DFT-HSE06 gives the (Liᵢ–Ga_Si) defect complex in Si (charge-state-specific ground-state geometry) a minimum principal component of the elastic dipole tensor for q = 0 (positive = expansive) of 5.1 eV, a P2 (q = 0), elastic dipole tensor eigenvalue with P1 ≤ P2 ≤ P3 (positive for expansion) of 5.1 eV and a highest principal component of the elastic dipole tensor, P_max (charge state 0, positive for expansion of the host) of 6.0 eV.

rev-vdW-DF2//r2SCAN+rVV10 gives the reaction H* + H* → H2(g) (recombinative desorption) at neighbouring atoms of two dimers in one row (Si-H and Si-H) on H-covered Si(001)-2×1, with one Ga atom in the nearest like top site that isn't bonded to the site (no H on Ga, 2.36 nm² cell) (remark: r2SCAN+rVV10 missed its lab check on barriers) a ΔE‡ of 2.06 eV, a backward barrier from the adsorbed products of -0.08 eV and an Ea,overall incl. desorption (largest energy increase from any state to a later one) of 2.22 eV.

ωB97M-V//ωB97X-D3(BJ) gives the gas-phase dissociation In(iPr)3⁺ → In(iPr)2⁺ + iPr (remark: not checked against measurements) a dissociation energy (T = 0 K) of 0.83 eV.

transition-state theory with Eckart tunneling on PBE0-D3(BJ)//ωB97X-D3(BJ) gives BBr₃ + HI → BBr₂I + HBr (gas-phase protonolysis) (remark: the same calculation in ωB97M-V missed its lab check on rates) a decadic logarithm of the reaction rate constant in cm³ per molecule per second at 100 °C in the high-pressure limit of -23.0, a decadic logarithm of the reaction rate constant in cm³ per molecule per second at 200 °C in the high-pressure limit of -20.9, a decadic logarithm of the reaction rate constant in cm³ per molecule per second at 300 °C in the high-pressure limit of -19.5 and a decadic logarithm of the reaction rate constant in cm³ per molecule per second at 400 °C in the high-pressure limit of -18.4.

RPBE on rescaled r2SCAN geometries gives a freestanding 0.27 nm (110) film of Rh (#225) (2 ML thick) (remark: not checked against measurements) an excess energy with respect to bulk at 0 K of 1.118 eV per atom and an excess energy normalized by the nominal surface area at 0 K of 1.71 J/m2.

RPBE on rescaled rev-vdW-DF2 geometries predicts that Cl occupying a single Si vacancy 0.6 Å below the δ-Ni₂Si(100) surface with Ni termination (indexed with b < a < c, Cl off-site after relaxation) (remark: the same calculation in rev-vdW-DF2 missed its lab check on pure metals; the clean slab may be magnetic) has a substitution energy of Cl for Si (Cl referenced to gas-phase HCl minus ½ H₂, Si to solid Si) of 1.08 eV.

r2SCAN+rVV10 on rescaled r2SCAN geometries predicts that S trapped at a vacancy of Sc in Al3Sc (Pm-3m) (S next to 4 Al and 1 Sc, including the vacancy's formation, S taken from H2S with release of H2, removed Sc referred to the pure element) (remark: not checked against measurements) has an energy of solution ΔE_sol (ZPE not included) of 2.86 eV and a ZPE-corrected solution energy (ZPE from r2SCAN) of 2.77 eV.

r2SCAN+rVV10//rev-vdW-DF2 predicts that the surface step MoO₂(acac)* → MoO₂* + acac* on the Mo(321) surface (acac: acetylacetonate) (remark: the same calculation in rev-vdW-DF2 missed its lab check; a lower path, on which other bonds change too, may exist; a much lower path may exist) has a forward activation barrier from the adsorbed reactant of 2.08 eV.

HSE06 ΔSCF on r2SCAN+rVV10 geometries gives a Si atom (in C4H12NSi; bonded to 2 H and N, and to O of the surface) of the adsorbed product of the step O-H* + SiH2(NEt2)2 → O-SiH2(NEt2)* + HNEt2 on hydroxylated α-Al₂O₃(0001) slab carrying 15.3 bridging OH groups per square nanometer of surface (surface concentration Γ = 0.73 nm⁻²) (remark: its lab check passed, but had no case like this; the product may have lower forms) a Si 2p3/2 core-electron binding energy (CEBE) from the adsorbate-free substrate's vacuum level on a scale anchored to one measured line of 105.55 eV.

scalar-relativistic LDA predicts that an isolated Mo⁰–Sn⁰ atom pair (classical trajectories on the repulsive branch of the lowest potential curve found, at the stated c.m. energy) (remark: not checked against measurements) has a transport cross section at 100 eV of 5.27 Å², a transport cross section at 300 eV of 3.32 Å², a transport cross section at 1000 eV of 1.86 Å² and a transport cross section at 3000 eV of 1.01 Å².

r2SCAN+rVV10 predicts that trichloro(cyclopentadienyl)hafnium adsorbed on a full inhibitor layer of bis(dimethylamino)dimethylsilane (bound by SiMe2(NMe2)2 → SiC6H17N2* + ½ H2; 1.9 per nm²) on bare Ru(0001) (1.57 nm² cell) (remark: not checked against measurements) has a molecular E_ads, negative for exothermic adsorption of -0.60 eV.

harmonic transition-state theory on r2SCAN+rVV10//rev-vdW-DF2 gives the surface reaction AlH₂I_ads → AlH₂_ads + I_ads on RhAl(110), Al/Rh termination (remark: the same calculation in rev-vdW-DF2 missed its lab check on barriers; the barrier may be far too high, as the path may not begin at the reactant's lowest pose; the saddle is mainly another motion than the bond's breaking) a common logarithm of the rate constant of the back reaction in s⁻¹ per site, at 300 °C and unit coverages of 3.9 and a log₁₀ of the surface reaction probability per collision from the gas phase at 300 °C of 0.0.

DFT-r2SCAN predicts that Mg on B's site in cubic BAs (F-43m) (charge -1) has a diagonal element of the isotropic on-site force-constant matrix of Mg of 14.4 eV/Å².

harmonic transition-state theory on optB88-vdW//rev-vdW-DF2 gives the reaction TiCpCl3* → Ti(cyclo[CCHCHCHCH])Cl3* + H* on Si-terminated C54-TiSi2(111) precovered with 7.3 CH3 per nm² (periodic surface cell of 1.36 square nanometres) (remark: the same calculation in rev-vdW-DF2 missed its lab check on clean surfaces' barriers; the surface itself rearranges; counts from the reactant's rearranged layer; the top may be too high, as its layer is in a higher form than the reactant's; may include a further rebuilding of the surface; may be too fast, as any rise to the separated fragments isn't counted) a log₁₀ of the reaction probability per gas-surface collision at 300 °C, without blocking by the layer of -18.0.

B3LYP-D4/C-PCM predicts that Ge-Si bond breaking by F⁻(aq) in SiGe modeled as a Ge(SiH₃)₃-SiH₃ cluster (direct mechanism with no adduct intermediate, 3 additional explicit waters, etchant concentration 1 mol/L) (remark: this method missed its lab check; ωB97M-V's barriers for Ge and SiGe are far above those from measured etch rates) has a ΔG(lower → upper point) at T = 25 °C using the barrier-determining pair from ωB97M-V of 189.3 kJ/mol.

rev-vdW-DF2//r2SCAN+rVV10 gives WF₆ on the bare MgO(100) surface (molecularly adsorbed at 0.71 per nm²) (remark: not checked against measurements; a bond of the surface opens) an adsorption energy E_ads (negative = exothermic) of -1.77 eV.

PBE0-D3(BJ)/SMD//B3LYP-D4 predicts that the cleavage of the B–O bond in the borosilicate glass model cluster B(OH)F-OSi(OH)₃ by aqueous HF (plus 3 explicit H2O, etchant conc. 1 M, proceeding associatively) (remark: this method missed its lab check; the change with temperature is unreliable) has a base-10 logarithm of the per-bond Eyring rate in s⁻¹ at 80 °C and an etchant concentration of 1 mol L⁻¹ of 5.3.

r2SCAN+rVV10 gives an antiparallel bilayer of SnS2 on GaSe with its upper layer shifted 1/6 of the cell's long diagonal from AbbA AcB stacking (sites lettered from the bottom, anions in capitals, strained to a common lattice, AbbA BaC is at 1/3) (remark: not checked against measurements) a total energy minus that of the AbbA BaC structure of 45.49 meV per unit cell, a d_int (distance between the layers' facing atomic planes) of 3.575 Å and a potential step (top vacuum minus bottom vacuum) of -29.5 mV.

r2SCAN+rVV10 predicts that a C atom (in C2H5Ga; bonded to 2 H, C and Ga) of reacted GaEt3 (split into C2H5Ga (on Al and Ru) and 2 × C2H5 (on Ru)) on bare (110) face of RuAl (surface concentration Γ = 1.00 nm⁻²) (remark: other products may be lower) has a r(C-H) of 1.09 Å, a bond length d(C-C) of 1.53 Å, a r(C-Ga) of 1.98 Å and a perpendicular height above the outermost heavy atom of the adsorbate-free substrate of 3.8 Å.

r2SCAN on r2SCAN+rVV10 geometries gives the reaction Mg-O + HF → Mg-F + H-O of one molecule with one Mg-O bond in amorphous MgSiO3 (at one 1.86 Å bond picked for a low transition state, with the attacked Mg bonded to 5 O, and the leaving O to 1 Si and 1 Mg at an angle of 148° to the bond) (remark: the same calculation in r2SCAN+rVV10 missed its lab check on reaction energies; a learned potential made the glass; the search is unsure in glasses with a metal; the molecule falls apart with no barrier; the attacked bond doesn't fully break) a ΔEr with respect to the isolated gas molecule and the empty glass host (exothermic if < 0) of -0.72 eV.

DFT-r2SCAN gives an O atom (bonded to 3 In and 1 Ga; 3.40 Å from the defect) at an O vacancy (charge +2; the missing O was bonded to 3 In; nearest metals In at 1.7 Å, In at 2.3 Å, In at 2.4 Å, In at 3.1 Å and In at 3.3 Å) in amorphous indium gallium zinc oxide with an atomic ratio of In:Ga:Zn = 10:1:1 (remark: not checked against measurements; a learned potential made the glass; includes a lasting rearrangement of the glass; without the cell's charged background, about 0.2 eV higher per unit of positive charge; with the core hole its sign may differ) a ΔEB(O 1s, initial state) with respect to the pristine-film O average of 0.21 eV and an initial-state contribution to the O 1s binding energy shift, referenced to the same atom with no defect present of -0.21 eV.

DFT-PBEsol predicts that Ce-doped monoclinic Hf₀.₅Zr₀.₅O₂ (P21/c) with 6.25% of cation sites substituted (epitaxial constraint: polar phase (001), biaxial strain +2%, orientation of lowest energy for this phase, 1 SQS, Hf₁₅Zr₁₅Ce₂O₆₄) (remark: not checked against measurements) has a mean static relative permittivity at constant strain of 20.2, a static permittivity normal to the film at fixed strain, with its long axis in the film's plane and its twofold axis in the film's plane of 22.9, a direction-averaged optical permittivity of 5.25, a lowest principal low-frequency permittivity at constant strain, electronic plus ionic of 17.2, a middle eigenvalue of the static dielectric tensor at fixed strain of 20.4 and a largest principal static dielectric constant at fixed strain of 23.0.

r2SCAN ΔSCF gives an In atom (neighbours O at 2.12, 2.17, 2.20 and 2.33 Å; H at 1.73 Å; nearest metal Zn at 3.02 Å; 1.73 Å from the defect) at an O vacancy holding one H (charge -1; as H on metal; the missing O was bonded to 3 In; nearest metals In at 2.1 Å, In at 2.1 Å, In at 2.3 Å, In at 3.5 Å and Zn at 3.5 Å) in amorphous In-Zn oxide (In:Zn = 1:5) (remark: not checked against measurements; a learned potential made the glass; it may ionize in a larger cell; metals trap two of the electrons, and in HSE06 such forms are almost never as stable as charge +1; without the cell's charged background, about 0.2 eV higher per unit of positive charge) an In 3d BE shift vs. mean In BE of the defect-free film of -0.05 eV.

r2SCAN-D4//ωB97X-D3(BJ) predicts that the gas-phase dissociative electron attachment e⁻ + GaH2Me → GaH2⁻ + CH3 (remark: not checked against measurements) has a thermochemical onset at 0 K of 1.88 eV.